V2CdBr6 [C2/m] / rev-vdW-DF2 / mean electron effective mass 0.41 m_e
BSe [P-3m1], freestanding sheet, 1-layer-thick film / r2SCAN+D4 (remark: doubtful) / mean electron effective mass 0.30 m_e
NaSO2Br [P2_1/m] / r2SCAN (remark: doubtful: it relaxed to a cell whose proportions differ from the given one's by over 8%) / mean electron effective mass 1.00 m_e
SnPtO4 [C2/m] / rVV10 (remark: doubtful) / mean electron effective mass 2.34 m_e
K2NiTe2 [C2/m] / HSE06 / mean electron effective mass 0.50 m_e
Mn2Ta2O7 [C2/m] / PBEsol (remark: not the ground state; doubtful) / mean electron effective mass 1.52 m_e
B4PAsBiSb [Pm] / mBEEF (remark: doubtful) / mean electron effective mass 0.32 m_e
Ca2MgS3 [Immm] / r2SCAN (remark: doubtful) / mean electron effective mass 0.44 m_e